DFT results

Calculations on hexagonal lead monotelluride (PbTe) (space group P63/mmc, #194) (ε_[0001] = +1%, uniaxial) with PBEsol0 yield a calculated lowest direct band-gap energy E_dir of 1.080 eV and a median ħω of optical transitions of 3.238 eV. Experimentally, unstrained PbTe (rocksalt, Fm-3m) has a smallest direct gap of 0.32 eV (300 K, direct).
With B1WC, we obtain for ScInS2 (space group R-3m) a calculated lowest direct band-gap energy E_dir of 2.139 eV.
Calculations on In3Al2As2Sb3 (space group R3m) with r2SCANh yield a calculated lowest direct band-gap energy E_dir of 0.300 eV.
With HSE06 hybrid DFT, we obtain for tetragonal lithium platinum oxide (Li4PtO4) (space group I4/m, #87) (remark: doubtful: it relaxed to a cell whose proportions differ from the given one's by over 8%) a calculated lowest direct band-gap energy E_dir of 1.135 eV, a GH of 32.53 GPa, an isotropic Young's modulus in the Voigt–Reuss–Hill (VRH) scheme of 84.12 GPa, a single-crystal elastic constant C11 of 87.03 GPa, a single-crystal elastic constant C12 of 42.92 GPa and a single-crystal elastic constant C13 of 62.91 GPa.
With SG4, we obtain for orthorhombic carbon diselenide (CSe2) (space group Pbcn, #60) a calculated lowest direct band-gap energy E_dir of 2.118 eV.
With r2SCAN meta-GGA, we obtain for HfTi3O8 (space group Cm) (+1% biaxial strain in the (001) plane) a calculated lowest direct band-gap energy E_dir of 2.981 eV.
With SCAN0, we obtain for tetragonal AgBa2SbO6 (space group I4/m, #87) (ε_[001] = +1.2%, uniaxial) a calculated lowest direct band-gap energy E_dir of 3.192 eV.
Calculations on orthorhombic C4H6O2 (space group Fdd2, #43) (under an applied pressure of 8 GPa) with rVV10 yield a calculated lowest direct band-gap energy E_dir of 4.460 eV.
Calculations on monoclinic TeAsCl (space group C2/m, #12) with GW (G0W0@PBE) yield a calculated lowest direct band-gap energy E_dir of 1.629 eV.
Calculations on monoclinic C6Br4O6Ru2 (space group C2/m, #12) (under an applied pressure of 2 GPa) with GW (G0W0@HSE06) yield a calculated lowest direct band-gap energy E_dir of 4.964 eV.
With BLYP, we obtain for PbGe2Te3 (space group P21/m) (remark: doubtful: the gap is so narrow that the bands may be crossed or inverted) a calculated lowest direct band-gap energy E_dir of 0.379 eV.
With evGW0@r2SCAN, we obtain for Fe2As2N3Br3 (space group P1) (on the lattice of Fe2P2N3Br3) a calculated lowest direct band-gap energy E_dir of 1.923 eV.
Calculations on cubic cesium indium bismuth iodide (Cs2InBiI6) (space group Fm-3m, #225) ((111)-plane biaxial strain: -1.5%) with GW (G0W0@r2SCAN) yield a calculated lowest direct band-gap energy E_dir of 1.052 eV.
With revTPSS, we obtain for trigonal strontium yttrium molybdenum oxide (Sr3Y2MoO9) (space group P-3m1, #164) a calculated lowest direct band-gap energy E_dir of 2.067 eV.
Calculations on wurtzite cadmium monosulfide ((10-10)-plane biaxial strain: +1%) with HSE06@PBE yield a calculated lowest direct band-gap energy E_dir of 2.045 eV. Measurements on unstrained CdS (wurtzite, P63mc) find a band gap of 2.41 eV (300 K).
Calculations on beta-gallium monosulfide with HSE06+D3 yield a calculated lowest direct band-gap energy E_dir of 2.812 eV. As measured, it has a smallest direct gap of 3.1 eV (hexagonal layered).
Calculations on InGa2AlP4 (space group I-4) with HSE06 hybrid DFT yield a calculated lowest direct band-gap energy E_dir of 2.384 eV.
With DD-PBE0, we obtain for Ta2Co2AlBi (space group I-42d) a calculated lowest direct band-gap energy E_dir of 1.122 eV.
Calculations on tetragonal K2TeCl4I2 (space group I4/m, #87) with DFT (PBEsol) yield a calculated lowest direct band-gap energy E_dir of 2.239 eV.
With TASK, we obtain for cubic calcium zirconium palladium oxide (Ca2ZrPdO6) (space group Fm-3m, #225) a calculated lowest direct band-gap energy E_dir of 1.959 eV.
With HSE06+D3, we obtain for carbon dioxide-III ((010)-plane biaxial strain: +2.25%) a calculated lowest direct band-gap energy E_dir of 8.750 eV, a strain energy of 0.025 meV atom⁻¹ and an average of the two in-plane principal stresses (tension taken as positive) of 0.267 GPa.
Calculations on monoclinic phenyl cyanide (C7H5N) (space group Pc, #7) with HSE06+D3 yield a calculated lowest direct band-gap energy E_dir of 4.651 eV.
With HSE12, we obtain for orthorhombic Sr2Ba2NaB3N6 (space group Fmmm, #69) a calculated lowest direct band-gap energy E_dir of 4.160 eV and a hole eff. mass (directional harmonic avg.) of 0.743 m_0.
Calculations on rhombohedral AlGa4PN6 (space group R3, #146) with HSE06 hybrid DFT yield a calculated lowest direct band-gap energy E_dir of 2.642 eV and a hole eff. mass (directional harmonic avg.) of 1.149 m_0.
Calculations on rhombohedral YAgPo2 (space group R-3m, #166) with r2SCANh yield a calculated lowest direct band-gap energy E_dir of 1.961 eV.
With r2SCAN meta-GGA, we obtain for orthorhombic B2PN (space group Amm2, #38) a calculated lowest direct band-gap energy E_dir of 1.196 eV.
With LAK, we obtain for monoclinic niobium vanadium oxide (NbVO5) (space group Cc, #9) a calculated lowest direct band-gap energy E_dir of 2.598 eV.
Calculations on tetragonal CsSrBi intermetallic (space group P4/nmm, #129) (under an applied pressure of 3 GPa) with GLLB-SC yield a calculated lowest direct band-gap energy E_dir of 2.711 eV.
With GW (G0W0@PBE), we obtain for rhombohedral NaNCO (space group R3m, #160) ((0001)-plane biaxial strain: +1.2%) a calculated lowest direct band-gap energy E_dir of 7.831 eV.
With r2SCAN-L, we obtain for BaAsTe2F (space group C2/m) a calculated lowest direct band-gap energy E_dir of 0.362 eV.
With HISS, we obtain for SC16 gallium monoarsenide (ε_[110] = -1%, uniaxial) a calculated lowest direct band-gap energy E_dir of 0.304 eV, a strain energy of 1.077 meV atom⁻¹ and a uniaxial stress (tension positive) of -1.599 GPa. In experiments on unstrained GaAs (zincblende, F-43m), the band gap is 1.4 eV.
With B3LYP, we obtain for Ga3AlSb4 (space group Amm2) a calculated lowest direct band-gap energy E_dir of 1.174 eV.